Calculated properties

splitting of surface-bound PH into adsorbed hydrogen and phosphorus atoms on Rh(100); rev-vdW-DF2 (remark: the saddle is mainly another motion than the bond's breaking); dTS(P-H), breaking bond 1.50 Å; imaginary frequency of the transition state (magnitude, rigid slab) 744 1/cm; net Bader charge on the adsorbate in the activated complex 0.07 e; change in forward activation energy on including zero-point energy -0.06 eV
PH3* dissociation to PH2* + H* on the CoSi2(110) surface exposing both Co and Si; rev-vdW-DF2; dTS(P-H), breaking bond 1.46 Å; imaginary frequency of the transition state (magnitude, rigid slab) 514 1/cm; net Bader charge on the adsorbate in the activated complex -0.01 e; change in forward activation energy on including zero-point energy -0.05 eV